## TaNbAsP in #44, -3% biaxial strain in the (001) plane
MACE-MPA-0 (machine-learned potential) results
atomic volume: 16 Å^3/atom

## In₃GaAl₂N₆ in #156
PET-OMat-S (machine-learned potential) results
G_Hill: 74.54 GPa
Young's modulus E in the Hill approximation: 190.7 GPa
stiffness matrix element C11: 244.1 GPa
stiffness matrix element C12: 92.33 GPa
stiffness matrix element C13: 83.72 GPa
stiffness matrix element C33: 289.0 GPa

## collapsed tetragonal CaFe₂As₂ in #139, -0.8% biaxial strain in the (110) plane
DFT (PBEsol) results
atomic volume: 16 Å^3/atom

## PbNiCl₄ in #12, -4.5% biaxial strain in the (100) plane
DFT (PBE) results
maximum local spin moment: 1.464 μ_B